{"formula": "In2PAs", "sg": "P-6m2", "case": "(11-20) surface plane, 7.7 Å film", "xc": "PBEsol+D3(BJ)", "E_vac − EF [eV]": 5.37}
{"formula": "SrAuZn3", "sg": "I4mm", "xc": "r²SCAN+SOC", "volume per atom [Å³/atom]": 20.5}
{"formula": "TaIrZn2", "sg": "F-43m", "case": "(1 1 0) surface plane, 10.9 Å film", "xc": "rVV10", "remark": "doubtful: it includes the strain energy of another functional's geometry", "γ_surf [J/m2]": 1.85}
{"formula": "Mg2CdO3", "sg": "Cc", "xc": "r²SCAN+D3(BJ)-ATM", "E_f [eV atom⁻¹]": -2.30}
{"formula": "PbTe", "case": "(11-20) film, about 11 Å thick, with Ge for the outermost Pb", "xc": "HSE06 hybrid DFT", "calculated E_gap [eV]": 0.37}
{"formula": "TaMn2B4", "sg": "Immm", "case": "P replacing B (PB) (3-fold site), 1 in 20", "xc": "PBEsol+DMFT", "maximum long-time d-shell magnetic moment in the paramagnetic phase [μB]": 1.737, "largest unscreened (instantaneous) d-shell local moment [μB]": 2.451}
{"formula": "In2Ga6As3PSb4", "sg": "Fmm2", "xc": "HSE06 hybrid DFT", "mixing energy relative to InGa3P2Sb2 and InGa3As2Sb2 in the P-4m2 structure [meV per atom]": 0.423}
{"formula": "Cd4ZnHgS6", "sg": "Cm", "xc": "Stillinger-Weber (force field)", "bulk modulus K [GPa]": 64}
{"formula": "BaSr2Mn2Si4O14", "sg": "C2", "case": "neutral Mn vacancy defect (VMn) (4-fold site), 46-atom cell", "xc": "HSE06 hybrid DFT", "remark": "doubtful: the result may have an error that comes from the set-up or the analysis", "mean outward NN displacement Δr around the defect [Å]": 0.141}
{"formula": "Zr3VTe8", "sg": "R-3m", "case": "atomically thin sheet, 2 layers", "xc": "DFT-LDA", "density of states within about 0.2 eV of the Fermi energy [states/eV per atom]": 0.521, "spin polarization near EF [%]": 59.15, "highest spin magnetic moment among all atomic sites [μB]": 1.685}
{"formula": "Zn2Ge3O8", "sg": "C2/m", "case": "(1 0 0) surface plane, 9.6 Å film", "xc": "DFT-LDA", "IP [eV]": 6.73}
{"formula": "Sc4GeS3", "sg": "I4/mmm", "case": "(1 0 0) surface plane, 5.2 Å film", "xc": "HSE06 hybrid DFT", "remark": "doubtful", "E_vac − EF [eV]": 3.26}